Simulation summary

An arsenic-for-germanium substitution in Ge1 Sc1 [Cmcm] (x_As = 25%) was studied in DFT-PBEsol, where its mean density of states in a window of roughly ±0.4 eV centred on EF equals 0.442 states/eV per atom.
Within HSE12s, an arsenic-for-selenium substitution (site 1 of 5) in Se5 Ta1 Te3 W3 [P3m1] (substitution level 1/15) is found to have a mean density of states in a window of roughly ±0.4 eV centred on EF of 0.288 states/eV per atom.
Pd2 Sc2 Sn1 [R-3m] was studied in hybrid DFT (HSE06), where its mean density of states in a window of roughly ±0.4 eV centred on EF equals 0.196 states/eV per atom.
Within DFT (r2SCAN), Al8 Cu4 Dy1 [C2/m] is found to have a mean density of states in a window of roughly ±0.4 eV centred on EF of 0.334 states/eV per atom, a spin polarization near EF of -29.70 % and a max. atomic spin moment ms of 4.767 μ_B.
Within r2SCAN+SOC, Ge2 Pt3 Si2 [P-1] is found to have a mean density of states in a window of roughly ±0.4 eV centred on EF of 0.287 states/eV per atom.
Ge1 Ni3 Se4 [I-42m] was studied in mBEEF, where its mean density of states in a window of roughly ±0.4 eV centred on EF equals 0.776 states/eV per atom.
Within DFT (r2SCAN), a copper-for-lead substitution in O2 Pb1 [Pnma] (substitution level 1/8) is found to have a mean density of states in a window of roughly ±0.4 eV centred on EF of 0.278 states/eV per atom, a spin polarization near EF of 4.64 %, a total magnetic moment per cell of 1.01 μ_B and a max. atomic spin moment ms of 0.455 μ_B.
Within OFR2, Al3 Hf2 Ir1 [R-3m] is found to have a mean density of states in a window of roughly ±0.4 eV centred on EF of 0.633 states/eV per atom.